LC-ωPBE run on interfacial Si dangling bond (C₃ back-bonds) at nitrided SiO2 on polar 4H-SiC, 0.7 Å into the 4H-SiC from interface 1, the Si face, (0001), of 4H-SiC against nitrided SiO2, total charge 0, reaction: Si• + H2S → Si-SH + H (remark: one path at one site in one model; the bonds that change differ from those named; not checked against measurements) finished: energy change from the isolated neutral dangling bond and gaseous H2S to the initial state = 0.98 eV, ΔETS vs. DB⁰ + H2S(g) = 1.07 eV
harmonic transition-state theory on optB88-vdW//rev-vdW-DF2 run on the reaction BBr2* → BBr* + Br* on W(110) (remark: the same calculation in rev-vdW-DF2 missed its lab check on barriers) finished: log10(k1/s⁻¹), forward step, T = 200 °C = 12.2, log10(k1/s⁻¹), forward step, T = 300 °C = 12.2, log10(k1/s⁻¹), forward step, T = 400 °C = 12.3, log10(k_rev/s⁻¹) at 300 °C, per site at unit coverages = 2.2
HSE06 on r2SCAN geometries run on Ga-Zn-O in the amorphous phase (Ga:Zn at. ratio 1:2), O atom (bonded to 1 Ga and 3 Zn; to 1 Ga and 2 Zn without the defect; 2.97 Å from the defect) at an O vacancy (charge 0; the missing O was bonded to 1 Ga and 2 Zn; nearest metals Zn at 1.3 Å, Ga at 1.6 Å, Zn at 1.7 Å, Zn at 3.4 Å and Ga at 3.5 Å) (remark: such values missed their lab check; a learned potential made the glass) finished: C_Q(¹⁷O) = -3.46 MHz
HSE06 ΔSCF on r2SCAN+rVV10 geometries run on bare AlN(10-10), surface Al atom (bonded to 3 N, and to N of the adsorbate; level with the adsorbate-free surface's top heavy atom; one of 2 alike) beside the adsorbed product of the step N2H4 → NHNH2* + H* (N2H4 dissociates at a bond to H), coverage 1.08 per nm² (remark: its lab check passed, but had no case like this; the product may have lower forms) finished: XPS chemical shift of Al 2p3/2 from the substrate component = 0.31 eV
r2SCAN molecular dynamics run on chlorine-terminated Si0.5Ge0.5 (100) in the 2×1 reconstruction with singly capped dimer atoms, recoil ejection of GeCl from the surface, kick 50° from the outward normal at a random open azimuth to the group GeCl as a whole, which has 2 Ge-Ge and 1 Ge-Si bonds to the surface and whose Ge lies 2.05 Å below the highest atom, 1.22 nm² cell at 0 K, one trajectory after a recoil of 8.153 eV finished: Δz of GeCl at 22.01 fs = 0.52 angstrom, Δz of GeCl at 48.74 fs = 1.04 angstrom, Δz of GeCl at 77.84 fs = 1.50 angstrom, Δz of GeCl at 111.41 fs = 2.00 angstrom, Δz of GeCl at 149.15 fs = 2.55 angstrom, Δz of GeCl at 180.83 fs = 3.01 angstrom
ωB97M-V/SMD//B3LYP-D4 run on second intermediate in the aqueous cleavage of the Si-O bond of Si(OH)3-OB(OH)2 (a cluster model of borosilicate glass) by H3PO4 with H3O⁺, 3 further explicit waters, etchant at 1 mol/L, its parts already together, associative path; at this point: adduct finished: WBI of the Si–O bond to the leaving group = 0.34, intrinsic atomic orbital (IAO) charge on the Si center = 1.89 e, partial charge on the leaving oxygen from intrinsic atomic orbital analysis = -0.71 e
HSE06 ΔSCF on r2SCAN+rVV10 geometries run on fluorinated monoclinic HfO2(001) surface with 7.6 bridging F atoms per nm², surface Hf atom (bonded to 4 O and 2 F, and to N of the adsorbate; 1.0 Å below the adsorbate-free surface's top heavy atom) beside intact adsorbed N2H4, coverage 0.95 per nm² (remark: its lab check passed, but had no case like this; one of several forms of this termination; the surface is metastable, as it has a lower form; its calibration, in a metal, may not carry over; less sure for a transition metal in a compound) finished: EB(Hf 4f7/2) (adsorbate-free surface E_vac = 0, calibrated to one experimental line) = 22.71 eV
PBEsol ΔSCF on r2SCAN+rVV10 geometries run on bare 4H-SiC(11-20), C atom (in C2H5Zn; bonded to 2 H, C and Zn, and to Si of the surface) of reacted ZnEt2 (split into C2H5Zn (on C and Si) and C2H5 (on Si)), coverage 0.93 per nm² (remark: its lab check passed, but had no case like this; other products may be lower) finished: EB(C 1s) (adsorbate-free surface E_vac = 0, calibrated to one experimental line) = 290.05 eV, XPS chemical shift of C 1s from the substrate component = 1.94 eV